First-principles data

When diffusion of the interstitial H along the coincidence interface of NiAl(110) with N-terminated wurtzite AlN(000-1) (matched at 8:11 surface cells, rotated by 12.4°, AlN strained by 3.7% and -2.7%) is calculated with r²SCAN (remark: this method missed its lab check; an idealized interface), the defect segregation energy with respect to bulk NiAl (negative = bound) is -0.88 eV.